DFT results

r2SCAN gives tetragonal La2 Mg3 Sr1 [P4/mmm, No. 123] an atomic volume of 33.2 Å³/atom.
PBEsol predicts that tetragonal Ba5 Mg1 Sr4 [P4/mmm, No. 123] has an atomic volume of 52.7 Å³/atom.
r2SCAN gives tetragonal Pt1 Rh2 Sc3 [P4/mmm, No. 123] (remark: doubtful: the k-mesh, or the interpolation on it, may be too coarse) a unit-cell edge length a of 3.229 Å and a c of 9.754 Å.
HSE06 gives the (10-10) surface of Hf6ZrTi2 [P6/mmm] (12.6 Å film) a calculated band gap of 0.00 eV.